DFT results

We ran r²SCAN on orthorhombic ordered Mg₀.₅Zn₀.₅O (space group Cmmm, no. 65) (+0.5% (001) biaxial strain) and found that its a is 7.805 Å, its lattice parameter b is 7.819 Å, its unit-cell edge length c is 3.253 Å, its crystallographic density Dx is 4.071 g/cc, its mean nearest-neighbour distance is 1.948 Å and its shortest center-to-vertex distance in the O coordination polyhedron is 1.938 Å.
When tetragonal In₂AuPd (space group P4/mmm, no. 123) (pressure: 10 GPa) is calculated with r²SCAN, the a is 3.255 Å, the unit-cell edge length c is 6.545 Å, the crystallographic density Dx is 12.76 g/cc, the mean nearest-neighbour distance is 2.803 Å, the shortest center-to-vertex distance in the Pd coordination polyhedron is 2.782 Å and the maximum first-shell bond length around palladium is 2.782 Å.